DFT results

Calculations on Cd2Hg3S4Se in Imm2 (on the lattice of Mg2Hg3S4Se) with hybrid DFT (HSE06) yield an average nearest-neighbor distance of 2.531 Å and a ⟨dNN⟩ (Cd site, 4-fold coordination) of 2.538 Å. Calculations on Nb6C in P-31m (on the lattice of Zr6C) with DFT (PBEsol) yield an average nearest-neighbor distance of 2.198 Å and an average Nb-site bond length (first coordination sphere) of 2.198 Å. Calculations on orthorhombic NiGe in Pnma (+2.4% shear strain between [100] and [001]) with DFT (r2SCAN) yield an average nearest-neighbor distance of 2.325 Å, a shortest Ni nearest-neighbour distance of 2.307 Å and a maximum distance from Ni to its first-shell neighbors of 2.840 Å. Calculations on Ti3MnPd4 in P4/mmm (-2.4% biaxial strain in the (001) plane, other dimensions held) with DFT (r2SCAN) yield an average nearest-neighbor distance of 2.583 Å, a shortest Pd nearest-neighbour distance of 2.590 Å and a maximum distance from Pd to its first-shell neighbors of 3.263 Å. Calculations on RuIrNi3Al5 in P4mm (+3% biaxial strain in the (001) plane, other dimensions held) with DFT (r2SCAN) yield an average nearest-neighbor distance of 2.558 Å, a shortest Ni nearest-neighbour distance of 2.533 Å and a maximum distance from Ni to its first-shell neighbors of 3.030 Å. Calculations on Cr2AuSe4 in Fd-3m (spins tetrahedral) with DFT (PBEsol) yield an average nearest-neighbor distance of 2.492 Å. Calculations on Nb3FeCu in Fmmm (on the lattice of Zr3FeCu) with DFT (r2SCAN) yield an average nearest-neighbor distance of 2.542 Å and an average Nb-site bond length (first coordination sphere) of 2.955 Å. Calculations on Hf2S3Se in R3m (on the lattice of Mo2S3Se) with r²SCAN+D3(BJ) yield an average nearest-neighbor distance of 2.486 Å and a ⟨dNN⟩ (Hf site, 6-fold coordination) of 2.501 Å. Calculations on InPd6Te in P4/mmm (+2% uniaxial strain along [110], other dimensions held) with DFT (r2SCAN) yield an average nearest-neighbor distance of 2.841 Å, a shortest Pd nearest-neighbour distance of 2.841 Å and a maximum distance from Pd to its first-shell neighbors of 2.898 Å. With DFT (PBEsol), we obtain for SrO2 in Pnma (+1.5% biaxial strain in the (010) plane, other dimensions held) an average nearest-neighbor distance of 1.835 Å, a shortest Sr nearest-neighbour distance of 2.525 Å and a maximum distance from Sr to its first-shell neighbors of 2.549 Å. With DFT (PBEsol), we obtain for Mn2Co5Pt in P4mm (+3% biaxial strain in the (110) plane, other dimensions held) an average nearest-neighbor distance of 2.466 Å, a shortest Mn nearest-neighbour distance of 2.466 Å and a maximum distance from Mn to its first-shell neighbors of 3.098 Å. Calculations on Ca2Au3P in R-3m (on the lattice of Ca2Rh3P) with DFT (PBEsol) yield an average nearest-neighbor distance of 2.591 Å and a ⟨dNN⟩ (Au site, 12-fold coordination) of 2.823 Å.